When a Si-on-N substitution (next to 4 In and 2 Sc) in orthorhombic YSc₂In₃N₆ (space group Pmmm) (substitution level 1/24) is calculated with revPBE0 (remark: doubtful), the calculated largest Eg near the Fermi energy is 0.969 eV and the calculated occupied-unoccupied gap is 0.969 eV.
When the neutral S vacancy (site 3 of 7) in monoclinic Hf₃TiS₇Se (space group Cm) (supercell of 36 atoms) is calculated with HSE06+D3(BJ) (remark: doubtful), the calculated largest Eg near the Fermi energy is 1.107 eV.
We ran RS-DDH on the neutral O vacancy (next to 1 Ag and 3 Ga) in monoclinic Ag₂CrGaO₄ (space group C2/m) (supercell of 32 atoms) and found that its calculated largest Eg near the Fermi energy is 1.749 eV, its calculated occupied-unoccupied gap is 1.749 eV, its net spin magnetic moment per cell is 0.000 μ_B and its max. atomic spin moment ms is 2.575 μ_B.
When a neutral Cs interstitial in Cs5HF4 (space group I4/m) (30-atom cell) is calculated with DFT (LDA) (remark: doubtful: the moment doesn't fit the electron count, so bands are partly filled on this k-mesh), the calculated largest Eg near the Fermi energy is 3.045 eV and the calculated occupied-unoccupied gap is 0.000 eV.
When Sn substituting for As in AsOF (space group Pna21) (1 in 8) is calculated with HSE06+D3, the calculated largest Eg near the Fermi energy is 2.852 eV, the calculated occupied-unoccupied gap is 1.838 eV, the net spin magnetic moment per cell is 1 μ_B and the max. atomic spin moment ms is 0.439 μ_B.
When monoclinic GaAl₄B₃N₈ (space group Cm) is calculated with DFT-HSE06, the calculated largest Eg near the Fermi energy is 5.532 eV and the calculated occupied-unoccupied gap is 5.532 eV.
When a Hg-on-Cd substitution in tetragonal Cu₂CdO₄ (space group I4₁/a) (substitution level 1/4) is calculated with HISS+SOC, the calculated largest Eg near the Fermi energy is 2.430 eV and the calculated occupied-unoccupied gap is 2.430 eV.
When a Ge-on-Sb substitution (site 6 of 6) in monoclinic InAl₅Sb₆ (space group Pm) (substitution level 1/12) is calculated with r2SCAN+rVV10, the calculated largest Eg near the Fermi energy is 1.208 eV and the calculated occupied-unoccupied gap is 0.000 eV.
We ran PBEsol+D3 on S substituting for P (site 2 of 2) in Ga6P5As (space group P31m) (1 in 15) and found that its calculated largest Eg near the Fermi energy is 0.973 eV and its calculated occupied-unoccupied gap is 0.000 eV.
We ran evGW@r2SCAN on a Ge-on-As substitution in monoclinic K₂NaInAs₂ (space group C2/c) (substitution level 1/8) and found that its calculated largest Eg near the Fermi energy is 0.627 eV and its calculated occupied-unoccupied gap is 0.627 eV.
When a Ge-on-Al substitution (site 2 of 3) in monoclinic Ga₅Al₃Sb₈ (space group Cm) (substitution level 1/6) is calculated with DFT-HSE06, the calculated largest Eg near the Fermi energy is 0.227 eV and the calculated occupied-unoccupied gap is 0.000 eV.
When neutral antisite Te on the Pb sublattice (next to 3 Se and 3 Te) in rhombohedral Pb₄SSeTe₂ (space group R3̄m) (supercell of 32 atoms) is calculated with MS-B86bl, the calculated largest Eg near the Fermi energy is 0.440 eV and the calculated occupied-unoccupied gap is 0.440 eV.